## 3C-SiC in F-43m, interstitial C, 3C polytype, charge +1, spin 1/2, about D2 symmetry, nucleus: C with 4 Si at 1.84 to 1.90 Å, 2.79 Å from the atom with the most spin, mean of 4 alike
r2SCAN on HSE06 geometries results
spin density integrated over the atom's Voronoi cell: 0.034 electrons

## gaseous Hf(OSiH2OSiH2(cyclo[CHCHCHCHCH]))(CH3)2Cp
ωB97X-D3(BJ) results
μ: 1.31 D